Calculated properties

a mean-field microkinetic model on rev-vdW-DF2 (worse than guessing on published processes) gives thermal ALD of TiSi2 on Si/Ti-terminated C54-TiSi2(131) (axes a < b < c) from Ti(N(CH3)2)2Cl2, then SiH4, then H2 (doses: 10 Pa for 2 s then 100 Pa for 10 s then 100 Pa for 10 s, with 5 s purges) (remark: this model missed its lab check; growth from the precursor alone may be false; the model has no sink for the precursor's carbon, so any that stays limits growth; some by-products' volatility is assumed; saturation is unsure, as dense layers rebuild the surface; no growth of TiSi2, with solid Si3N4 favoured; that may be false, as this functional puts deposition too far uphill) a net areal density of Si atoms added per cycle at 100 °C of 0.00 atoms/nm², a net areal density of Ti atoms added per cycle at 100 °C of 0.00 atoms/nm², a net areal density of Si atoms added per cycle at 200 °C of 0.00 atoms/nm², a net areal density of Ti atoms added per cycle at 200 °C of 0.00 atoms/nm², a net areal density of Si atoms added per cycle at 300 °C of 0.075 atoms/nm² and a net areal density of Ti atoms added per cycle at 300 °C of 0.038 atoms/nm².

a mean-field microkinetic model on optB88-vdW//rev-vdW-DF2 (worse than guessing on published processes) gives WSi2 thermal ALD with alternating WCl5 and SiH2I2 pulses, WCl5 first, on Si-terminated tetragonal WSi2(112) (doses: 10 Pa for 2 s then 100 Pa for 10 s, with 5 s purges) (remark: this model missed its lab check; some by-products' volatility is assumed; saturation is unsure, as dense layers rebuild the surface; no growth of WSi2; that may be false, as this functional puts deposition too far uphill) a net areal density of Si atoms added per cycle at 100 °C of 0.011 atoms/nm².

a mean-field microkinetic model on optB88-vdW//rev-vdW-DF2 (worse than guessing on published processes) gives thermal ALD of ZrSi2 on Si-terminated ZrSi2(021) (axes c < a < b) from Zr(N(CH3)2)3Cp, then SiH3CH3 (doses: 10 Pa for 2 s then 100 Pa for 10 s, with 5 s purges) (remark: this model missed its lab check; the model has no sink for the precursor's carbon, so any that stays limits growth; no growth of ZrSi2, with solid SiC favoured; that may be false, as this functional puts deposition too far uphill) a net areal density of Si atoms added per cycle at 200 °C of 0.00 atoms/nm², a net areal density of Zr atoms added per cycle at 200 °C of 0.00 atoms/nm², a net areal density of Si atoms added per cycle at 300 °C of 0.00 atoms/nm² and a net areal density of Zr atoms added per cycle at 300 °C of 0.00 atoms/nm².

a mean-field microkinetic model on rev-vdW-DF2 (worse than guessing on published processes) predicts that thermal ALD of Ti5Si3 on Si/Ti-terminated Ti5Si3(0001) from Ti(N(CH3)2)4, then SiH3N(CH3)2 (doses: 10 Pa for 2 s then 100 Pa for 10 s, with 5 s purges) (remark: this model missed its lab check; the model has no sink for the precursor's carbon, so any that stays limits growth; no growth of Ti5Si3, with solid Si3N4 favoured; that may be false, as this functional puts deposition too far uphill) has a net areal density of Si atoms added per cycle at 400 °C of 0.00 atoms/nm² and a net areal density of Ti atoms added per cycle at 400 °C of 0.00 atoms/nm².

a mean-field microkinetic model on RPBE//rev-vdW-DF2 (worse than guessing on published processes) gives thermal ALD of TiSi on Si-terminated TiSi(210) (setting with b < c < a) by sequential exposure to Ti(N(CH3)2)4, SiH4 and finally H2 (doses: 10 Pa for 2 s then 100 Pa for 10 s then 100 Pa for 10 s, with 5 s purges) (remark: this model missed its lab check; growth from the precursor alone may be false; the model has no sink for the precursor's carbon, so any that stays limits growth; saturation is unsure, as dense layers rebuild the surface; no growth of TiSi; that may be false, as this functional puts deposition too far uphill) a net areal density of Si atoms added per cycle at 400 °C of 0.00 atoms/nm² and a net areal density of Ti atoms added per cycle at 400 °C of 0.00 atoms/nm².